Simulation summary

2H-AlAgO₂, +3.38% shear strain between [11-20] and [0001] / OFR2 / E_strained − E_unstrained: 0.718 meV atom⁻¹ / shear stress component: 0.613 GPa
cubic Sc₂CaO₄ (space group Fd3̄m) / DFT (PBEsol) / direction-averaged hole mass mh (harmonic mean): 1.516 mₑ / modulus of rigidity (Hill average): 50.77 GPa / E_Hill: 136.3 GPa / stiffness matrix element C11: 181.6 GPa / stiffness matrix element C12: 124.9 GPa